DFT results

Ga on As's site near the interface of Al2O3 on As-terminated GaAs(001) (6.5 Å into the GaAs from interface 2, the lower As-terminated (001) face of GaAs against Al2O3, at a site bonded to 4 Ga) was studied in TASK (remark: one site in one model; one charge is only metastable; not converged with the cell's size; the same calculation in HSE06 missed its lab check), where its trap energy ET − EV for the +1/0 transition, with respect to the GaAs valence band equals -0.15 eV.